According to r2SCAN, the (120) facet of Ti5Se4 (titanium selenide) in I4/m, no. 87 has a specific surface energy of 0.63 J/m².
At the r²SCAN+rVV10 level, the (10-1) facet of Mn2Pd5Au5 intermetallic in C2/m, no. 12 shows a specific surface energy of 1.79 J/m².
At the a search for surface states (r²SCAN+rVV10) level, LaNdSe3 (lanthanum neodymium selenide) in Pnma, no. 62 (remark: 4f levels left out) shows a calculated energy depth to which empty surface states extend into the bandgap of 0.00 eV, a calculated intrusion of filled surface bands into the bulk gap of 0.00 eV and a calculated energy range of the band gap covered by surface states of 0.00 eV.
According to r2SCAN, In2S2Se in I4_1/amd, no. 141 has a mass per unit volume of 5.02 g/cm3, a ΔE vs. competing phases of -4 meV/atom and an E_coh of 3.38 eV atom⁻¹.